Computed values

orthorhombic Ti3Ge [Cmcm, #63]
functional: HSE12s
density of electronic states g(E) within roughly 0.2 eV on either side of the Fermi level: 0.479 states/eV per atom